* hafnium diboride [P6/mmm, hexagonal], Cl interstitial, another low site, Cl next to 1 B and 3 Hf, 1.28 Å from the nearest ideal B site: DFT-r2SCAN shortest Cl-B distance 1.70 Å, shortest Cl-Hf distance 2.20 Å